First-principles data

Formula; Space group; Case; measured; Functional; Remark; Result
PtSi64; R-3m; (12-32) surface; -; DFT-r2SCAN; -; surface energy σ 1.4 J m-2
SrAl3Si; I4mm; (001) surface; -; DFT-r2SCAN; -; surface energy σ 0.8 J m-2
ScZrOs2; Fm-3m; (331) surface; -; DFT-r2SCAN; -; surface energy σ 2.7 J m-2
Pt₃Ta₂Se₈; Pbam, orthorhombic; -; -; r2SCAN+rVV10; -; ΔE_f -0.7 eV/atom
ReCd₂₃Hg₈Te₃₂; P4̄2m, tetragonal; -; -; r2SCAN+rVV10; -; atomic volume 35 Å³ per atom
hatchite (PbAgTlAs₂S₅); -; lithium on the arsenic site; -; the study of a defect (r2SCAN+rVV10, against HSE06's band edges); -; E_form (mid-gap Fermi level, growth conditions favoring the defect) 0.84 eV
aluminum selenide; Cc, monoclinic; -; band gap 3.1 eV (α, monoclinic); DFT-HSE06; -; calculated bandgap 3.0 eV
Sn₃CdCu₂S₈; R3̄m, rhombohedral; -; -; DFT-r2SCAN; -; ΔE_f -0.5 eV/atom
ZnBa₂Si₂O₇; C2/c, monoclinic; (110) surface; -; band alignment in G0W0 (on r2SCAN's bands); about 2.8 eV more on a face of like energy; G0W0 conduction band offset relative to CdTe for the most stable surface 3.02 eV
Ca₅Sb₃; P6₃/mcm, hexagonal; -; -; r2SCAN+rVV10; -; ΔE_f -1.2 eV/atom
Ca4In2N; I41/amd; (100) surface; -; DFT-r2SCAN; -; surface energy σ 0.8 J m-2
Ta2W; I4/mmm; (105) surface; -; DFT-r2SCAN; -; workfunction 4.3 eV
Sm2OS2; P21/c; -; -; DFT-HSE06; 4f moments left out; net magnetic moment μ 0.0 μ_B/atom
Ta₈Zr₇CaC₁₆; P1̄, triclinic; -; -; DFT-r2SCAN; -; "modulus of elasticity in shear 204 GPa; E 490 GPa"
Pb₃Th₅; P6₃/mcm, hexagonal; (101̄0) surface; -; DFT-r2SCAN; -; surface energy σ 1.1 J m-2
C12A7; I4̄, tetragonal; (100) surface; -; DFT-r2SCAN; may be polar; surface energy σ 1.2 J m-2
FeB-type zirconium monogermanide; -; (110) surface; -; DFT-r2SCAN; on (110), with the saddle 0.17 eV below the gas; r2SCAN activation energy for H₂ dissociation from the gas phase 0 eV
RuMn₃Cu₃CaO₁₂; R3̄, rhombohedral; -; -; DFT-r2SCAN; -; atomic volume 10 Å³ per atom
NaCl-type thorium monosulfide; -; (100) surface; -; DFT-r2SCAN; -; surface energy σ 0.9 J m-2
Ag₂SiTeS₂; Imm2, orthorhombic; -; -; r2SCAN+rVV10; -; "crystallographic density D_x 5.02 g/cm3; decomposition energy ΔE_d (compound minus competing phases) 109 meV per atom; atomization energy per atom 3.61 eV/atom"
CdMg₂Te₃; Cc, monoclinic; -; -; DFT-HSE06; -; "calculated minimum direct band gap 2.65 eV; calculated E_g^SOC 2.36 eV"
Ga2SeS; P3m1; -; -; an optimally tuned hybrid (PBE-based, with a spin-orbit correction); -; calculated lowest direct band gap minus fundamental band gap from the optimally tuned hybrid 0.84 eV
Mo₁₅WCa₈O₃₂; C2, monoclinic; -; -; r2SCAN+U; -; "crystallographic density D_x 5.34 g/cm3; decomposition energy ΔE_d (compound minus competing phases) 54 meV per atom"
Bi₄As₂Se₃; P3̄m1, trigonal; -; -; DFT-r2SCAN; -; "crystallographic density D_x 7.81 g/cm3; decomposition energy ΔE_d (compound minus competing phases) 34 meV per atom; atomization energy per atom 2.71 eV/atom"
Bi3ScS6; R-3; -; -; r2SCAN+rVV10; -; "crystallographic density D_x 5.51 g/cm3; decomposition energy ΔE_d (compound minus competing phases) 61 meV per atom; atomization energy per atom 3.84 eV/atom"
Ti3Sn2O10; Cmm2; Sb on Sn's site; -; the study of a defect in HSE06 (with r2SCAN's lattice and size correction); -; "HSE06 donor charge transition level below the conduction band minimum 0.48 eV; HSE06 depth of the defect's deepest level from the nearer band edge 0.48 eV"
Zn₄CdTe₄S; Imm2, orthorhombic; -; -; the study of doping limits (r2SCAN+rVV10, against HSE06's band edges); -; "depth of the n-type pinning level below the bottom of the conduction band 0.17 eV; p-type Fermi-level pinning energy above the valence-band maximum -0.55 eV; lower of the n-type and p-type doping limits -0.55 eV"
Ir₂Fe; Immm, orthorhombic; -; -; DFT-r2SCAN; -; "modulus of elasticity in shear 140 GPa; E 360 GPa"
lithium oxalate; P2₁/c, monoclinic; (101̄) surface; -; DFT-r2SCAN; -; surface energy σ 0.3 J m-2
NaTlBi; C2/m; -; -; r2SCAN+rVV10; -; bulk modulus 27 GPa
Cs2Se2; Pbam; -; -; HSE06 with spin-orbit coupling; -; "ΔE_g (smallest vertical gap minus band gap, HSE06 with SOC) 0.08 eV; decrease in the HSE06 bandgap on including SOC 0.03 eV"
AlMn₆Ge; P4/mmm, tetragonal; (112) surface; -; DFT-r2SCAN; -; "H adsorption energy (r2SCAN) -0.71 eV; N adsorption energy (r2SCAN) -1.02 eV; hydrogen adsorption energy minus nitrogen adsorption energy with the r2SCAN meta-GGA functional 0.315 eV"